DFT results

Q: What does CCSD(T)//ωB97X-D3(BJ) give for the gas-phase dissociative ionization e⁻ + InEt2 → InEt⁺ + C2H5 + 2 e⁻ (remark: not checked against measurements)?
A: The thermochemical reaction threshold ΔE(0 K) is 7.89 eV.

Q: What does r2SCAN give for an In atom (bonded to 6 O; 3.84 Å from the defect) at an O vacancy holding one H (charge +1; as H on metal; the missing O was bonded to 1 In, 1 Ga and 1 Zn; nearest metals Zn at 1.7 Å, In at 2.1 Å, Ga at 2.5 Å, Ga at 3.0 Å and Zn at 3.6 Å) in amorphous In-Ga-Zn oxide (In:Ga:Zn = 2:1:1) (remark: such values missed their lab check, which had only other elements; a learned potential made the glass; includes a lasting rearrangement of the glass)?
A: The ¹¹⁵In nuclear quadrupole coupling constant (C_Q) is 286 MHz and the electric field gradient asymmetry parameter is 0.34.